Simulation summary

| Compound | Space group | System | Theory | Remark | Result |
|---|---|---|---|---|---|
| beta-gallium oxide | - | N_O, 3-coordinated O site shared by two Ga tetrahedra, net charge +1, nitrogen shifted off the lattice site, phonon–carrier scattering omitted, N_defect = 1×10^20 cm^-3, orientation-averaged | r²SCAN + T-matrix and Boltzmann transport | this method missed its lab check on dopants that give free carriers; the defect's scattering is probably a little low | lattice thermal conductivity at 300 K (free paths limited by boundaries to 20 nm) 5.49 W/(m K); lattice thermal conductivity at 300 K (free paths limited by boundaries to 100 nm) 8.90 W/(m K); lattice thermal conductivity at 300 K (free paths limited by boundaries to 1000 nm) 13.7 W/(m K) |
| ruthenium | P6₃/mmc, hexagonal | rhodium on a ruthenium site at a coherent twin boundary (CTB) on (101̄1) | PBEsol on r²SCAN geometries | not checked against measurements | segregation energy (on the tighter site in the fault plane, negative if bound) -0.035 eV; segregation energy (on the lowest site near the fault, negative if bound) -0.030 eV |
| vacancy-compensated HfO₂:Y (space group Pca21, 12.5 at.% Y on a cation basis, 3.12% of O sites empty, dopants filling neighboring cation planes ⊥ c in turn) | - | no applied stress or strain, modeled with a Hf₂₈Y₄O₆₂ cell | r²SCAN+rVV10 | a more distorted form of the stress-free polar phase is lower | mean Bader charge of Y 2.24 e; mean Bader charge of Hf 2.72 e; mean Bader charge of O -1.37 e |
| YAG (Y3Al5O12) | Ia-3d | interstitial W | r²SCAN with HSE06 band edges | a lower state may be missing; an unsure finite-size correction | zero phonon line (hole capture at charge +3) 3.26 eV; relaxation energy (hole capture at charge +3) 1.09 eV; mean phonon energy (hole capture at charge +3) 86 meV; classical barrier to nonradiative capture (hole capture at charge +3) 1.08 eV; emission width at 300 K (hole capture at charge +3) 0.75 eV |
| rutile SnO2 | P42/mnm | Ru on Sn's site | DD-RSH-CAM | - | zero phonon line (hole capture at charge 0) 2.14 eV; relaxation energy (hole capture at charge 0) 0.74 eV; mean phonon energy (hole capture at charge 0) 77 meV; lower bound on the Huang Rhys factor (hole capture at charge 0) 9.6; classical barrier to nonradiative capture (hole capture at charge 0) 0.67 eV; emission peak if radiative (hole capture at charge 0) 1.40 eV |
| amorphous oxide with a metal composition of In:Ga:Zn = 1:1:4 | - | Zn atom (neighbours O at 1.93, 1.97 and 2.00 Å; H at 1.65 Å; nearest metal Zn at 2.94 Å; 1.65 Å from the defect) at an O vacancy holding one H (charge -1; as H on metal; the missing O was bonded to 4 Zn; nearest metals Zn at 1.9 Å, Zn at 2.1 Å, Zn at 2.1 Å, Zn at 2.8 Å and Zn at 3.0 Å) | LAK ΔSCF on r²SCAN geometries | not checked against measurements; a learned potential made the glass; it may ionize in a larger cell; metals trap two of the electrons, and in HSE06 such forms are almost never as stable as charge +1; without the cell's charged background, about 0.2 eV higher per unit of positive charge | core-level Zn 2p binding-energy shift (relative to its element's mean in the defect-free film) 0.04 eV |
| free pair of neutral palladium and lead atoms | - | most stable electronic state found, E = 0 for the dissociated atoms | scalar-relativistic ωB97M-V | not checked against measurements; lacks spin-orbit coupling, which matters here | interaction energy (1.2 Å apart) 135.2 eV; interaction energy (1.3 Å apart) 88.06 eV; interaction energy (1.4 Å apart) 56.90 eV; interaction energy (1.5 Å apart) 36.41 eV; interaction energy (1.6 Å apart) 22.79 eV; interaction energy (1.8 Å apart) 7.775 eV |
| 4H-silicon carbide | P6₃mc, hexagonal | (F_C + C_Si) complex, lowest-energy configuration for each charge state | HSE06 hybrid DFT | not checked against measurements | relaxation volume (charge 0) -2.6 Å³; slope of the formation energy with tensile biaxial strain in the (001) plane (charge 0) 164 meV/%; slope of the formation energy with tensile strain under uniaxial stress along [100] (charge 0, minimum over orientations) -30 meV/%; slope of the formation energy with tensile strain under uniaxial stress along [100] (charge 0, maximum over orientations) 256 meV/% |
| Be-alloyed rock-salt MgO containing 2 Be in place of Mg per 16 formula units | - | one quasi-random cell, (111) film clamped to the lattice of VN, space group P1, pseudocubic axes a ≤ b ≤ c | r²SCAN+rVV10 | not checked against measurements; includes local shifts around the defects | mean polar displacement of Mg along a 0.024 Å; mean polar displacement of Mg along b 0.024 Å; mean polar displacement of Mg along c 0.008 Å; ionic polarization from formal charges 18.1 μC/cm² |
| parallel two-layer stack with GaSe (AbbA) below and SnSe₂ (BcA) above | - | stacking sequence read from the bottom up, capital letters denote anions, lattice-matched by strain | HSE06-D3(BJ) on r²SCAN+rVV10 geometries | not checked against measurements | electrostatic potential step (vacuum above minus below) -46.1 mV |
| amorphous WO₃ slab with a surface OH density of 4.1 per nm², modeling the native oxide on tungsten | - | reaction MoCp2H2 → MoH(C5H5)2* + H* (MoCp2H2 = bis(cyclopentadienyl)dihydridomolybdenum), 1.46 nm² periodic slab model | r²SCAN+rVV10 | this method missed its lab check on barriers; a higher saddle may lie on the way; an unconfirmed saddle; one patch of a glass that a learned potential made | activation barrier (from the adsorbed state) 1.38 eV; transition-state energy (relative to the separated reactants) 0.03 eV |
| perovskite polymorph of BaTiO₃ | - | (111) film at +2% biaxial strain, space group Cm, pseudocubic axes a ≤ b ≤ c | PBEsol on r²SCAN+rVV10 geometries | this method missed its lab check | optical permittivity along a 5.64; optical permittivity along b 5.60; optical permittivity along c 5.60 |